Compound & Space group & System & Method & Remark & Result \\
\hline
ZnInGaO4 & R3m & interstitial Cr & HSE06 hybrid DFT & a lower state may be missing; less sure for a partly filled d or f shell; the host's gap may be too narrow; this method missed its lab check & (+3/+2) triple donor level above the valence band 2.58 eV; (+3/+2) triple donor level below the conduction band 0.45 eV \\
4H-SiC & P63mc & Nb on Si's site, on the quasi-cubic site of Si, net spin 0 μB at charge +1 and 1 μB at charge 0 & r2SCAN meta-GGA & this method missed its lab check & (+1/0) donor level above the valence band 1.78 eV; donor ionization energy (+1/0) 0.82 eV \\
monoclinic ZrO$_{2}$ & - & substitutional C impurity at the Zr site & DD-RSH-CAM & - & (0/-2) transition level above the valence band 5.48 eV; (0/-2) transition level below the conduction band 0.81 eV \\
alpha-Si$_{3}$N$_{4}$ & P31c & Zn interstitial defect & G0W0@r²SCAN + r²SCAN relaxation energies & a lower state may be missing; the guest may have taken a host atom's site; an unsure finite-size correction; the carriers may be the host's own; a charge may not be stable; the host's gap may be too narrow; not converged with the cell's size; not checked against measurements & (-3/-4) transition level above the valence band 6.12 eV \\
ordered PbZr$_{0.5}$Ti$_{0.5}$O$_{3}$ & R3m & substitutional As impurity at the Ti site & r²SCAN with HSE06 band edges & the host's gap is unsure; this method missed its lab check & (+1/-1) transition level above the valence band 2.60 eV; (+1/-1) transition level below the conduction band 1.27 eV \\
quartz (SiO$_{2}$) & P3$_{2}$21 & interstitial Si, N↑ − N↓ equivalent to 0 μB at q = +4 and 1 μB at q = +3, higher-lying local minimum at q = +3 & HISS & one charge is never the lowest (negative U); an unsure charge correction; this method missed its lab check & (+4/+3) transition level above the valence band 3.87 eV; (+4/+3) transition level below the conduction band 5.10 eV \\
monoclinic HfO$_{2}$ & - & P interstitial defect & G0W0@r²SCAN + r²SCAN relaxation energies & a lower state may be missing; the host's gap may be too narrow; not converged with the cell's size; not checked against measurements & (-1/-3) transition level above the valence band 4.66 eV \\
alpha-Al2O3 & R-3c & Ge on Al's site, in its lowest form at each charge & DD-r²SCAN & not checked against measurements & (+1/-1) transition level above the valence band 7.07 eV; rate of change with pressure of E$_{T}$ − E$_{V}$ for the (+1/-1) level 33 meV/GPa; pressure derivative of the (+1/-1) level depth below the conduction-band minimum 17 meV/GPa \\